At the r²SCAN level, VTlK2Se4(001) surface (space group I-42m, #121) (7.6-Å-thick slab) shows a mean distance to the closest neighbouring atom of 2.595 angstrom, a slab thickness between the outermost nuclei of 6.812 angstrom and a shortest interatomic contact of 2.233 angstrom.
According to r²SCAN, the (100) surface of Zn6S5Te (space group C2) (17.4 Å film) has an ionization energy of 5.89 eV.
According to SCAN, Ta2Pb2O7 (space group C2/m, #12) (remark: doubtful: it includes the strain energy of another functional's geometry) has a ΔE_f of -2.41 eV/atom.
At the r²SCAN level, a W atom occupying a vanadium lattice site (W_V) in Fe2VNb (space group P4/mmm, #123) (1/8 substitution) (remark: doubtful) shows an a-axis lattice constant of 2.976 angstrom, a lattice parameter c of 6.206 angstrom, an avg. dopant–NN distance (8 neighbors) of 2.557 angstrom and a change in average atomic volume of 0.469 %.